Calculated properties

| compound | case | theory | remark | thermodynamic threshold energy at 0 K [eV] |
|---|---|---|---|---|
| gas-phase dissociative electron attachment e⁻ + AlMe2(SiH3) → AlMe2 + SiH3⁻ | - | PBE0-D3(BJ)//ωB97X-D3(BJ) | not checked against measurements | 1.60 |
| I atom elimination from MoCl<sub>3</sub>I upon gas-phase electron capture to leave the MoCl<sub>3</sub>⁻ anion | - | r2SCAN-D4//ωB97X-D3(BJ) | not checked against measurements | 0.07 |
| gas-phase dissociative ionization e⁻ + MoO2(Me-amd)2 → MoO(Me-amd)2⁺ + O + 2 e⁻ | Me-amd: N,N'-dimethylacetamidinato | r2SCAN-D4//ωB97X-D3(BJ) | not checked against measurements | 10.93 |
| dissociative electron attachment to gas-phase TiCl(NH<sub>2</sub>)<sub>2</sub> forming NH<sub>2</sub>⁻ and TiCl(NH<sub>2</sub>) | - | CCSD(T)//ωB97X-D3(BJ) | not checked against measurements | 3.46 |
| the gas-phase ion-pair formation e⁻ + As2 → As⁺ + As⁻ + e⁻ | parent molecule: diarsenic | B2GP-PLYP-D3(BJ)//ωB97X-D3(BJ) | not checked against measurements; an atom's spin-orbit lowering may be too small | 12.83 |
| gas-phase dissociative electron attachment e⁻ + Mo(CO)5(PMe3) → Mo(CO)5⁻ + PMe3 | - | PBE0-D3(BJ)//ωB97X-D3(BJ) | not checked against measurements | 0.07 |
| reaction InH<sub>2</sub>(g) + e⁻ → InH⁺(g) + H⁻(g) + e⁻ | - | CCSD(T)//ωB97X-D3(BJ) | not checked against measurements | 8.67 |
| the gas-phase ion-pair formation e⁻ + C2F5Cl → CF2ClCF2⁺ + F⁻ + e⁻ | parent molecule: chloropentafluoroethane | PBE0-D3(BJ)//ωB97X-D3(BJ) | not checked against measurements | 10.85 |
| MoF<sub>2</sub>Cl + Cl⁻ channel of DEA to gaseous MoF<sub>2</sub>Cl<sub>2</sub> | - | ωB97M-V//ωB97X-D3(BJ) | not checked against measurements | -0.32 |
| H atom elimination from BH<sub>2</sub>Br upon gas-phase electron capture to leave the BHBr⁻ anion | - | CCSD(T)//ωB97X-D3(BJ) | not checked against measurements | 3.47 |
| gas-phase dissociative electron attachment e⁻ + GaF3(OMe2) → GaF3⁻ + Me2O | - | B2GP-PLYP-D3(BJ)//ωB97X-D3(BJ) | not checked against measurements | -0.46 |
| O–Cl bond cleavage on electron attachment to gas-phase ClO giving Cl⁻ and neutral O | - | r2SCAN-D4//ωB97X-D3(BJ) | not checked against measurements | -0.62 |
| gas-phase electron–RuF<sub>2</sub> collision process yielding the RuF⁺ fragment ion, a neutral F atom and 2 free electrons | - | PBE0-D3(BJ)//ωB97X-D3(BJ) | not checked against measurements | 13.36 |
| the gas-phase dissociative ionization e⁻ + GaMe(nPr) → GaMe⁺ + nPr + 2 e⁻ | - | CCSD(T)//ωB97X-D3(BJ) | not checked against measurements | 9.11 |
| gas-phase dissociative electron attachment e⁻ + Ni(MeCp)2 → Ni(MeCp)⁻ + MeCp | - | B2GP-PLYP-D3(BJ)//ωB97X-D3(BJ) | not checked against measurements; a ground state's spin is unsure | 2.35 |
| formation of the IrCl₂(OH)⁺/Cl⁻ ion pair in electron collisions with free IrCl₃(OH) molecules | - | PBE0-D3(BJ)//ωB97X-D3(BJ) | not checked against measurements | 8.01 |
| the gas-phase dissociative electron attachment e⁻ + HNiPr2 → NHiPr + iPr⁻ | parent molecule: diisopropylamine | CCSD(T)//ωB97X-D3(BJ) | not checked against measurements | 3.69 |
| I–Cl bond cleavage on electron attachment to gas-phase ICl giving Cl⁻ and neutral I | - | r2SCAN-D4//ωB97X-D3(BJ) | not checked against measurements | -1.47 |
| dissociative electron ionisation of an isolated OF molecule into O⁺, neutral F and 2 outgoing electrons | - | PBE0-D3(BJ)//ωB97X-D3(BJ) | not checked against measurements | 16.10 |
| gas-phase dissociative electron attachment e⁻ + Cu(acac) → Cu + acac⁻ | acac: acetylacetonato | ωB97M-V//ωB97X-D3(BJ) | not checked against measurements | 0.70 |
| gas-phase dissociative electron attachment e⁻ + Ga(tBu)3 → Ga(tBu)2⁻ + tBu | - | r2SCAN-D4//ωB97X-D3(BJ) | not checked against measurements | 1.11 |
| gas-phase ion-pair formation e⁻ + GaMe2(NMe3) → GaMe2⁻ + NMe3⁺ + e⁻ | - | ωB97M-V//ωB97X-D3(BJ) | not checked against measurements | 7.47 |
| gas-phase dissociative ionization e⁻ + SiH2F(NsBu2) → SiH2F⁺ + NsBu2 + 2 e⁻ | - | PBE0-D3(BJ)//ωB97X-D3(BJ) | not checked against measurements | 12.15 |
| gas-phase reaction e + CHFCl → CFCl + H⁺ + 2e | - | ωB97M-V//ωB97X-D3(BJ) | not checked against measurements | 16.61 |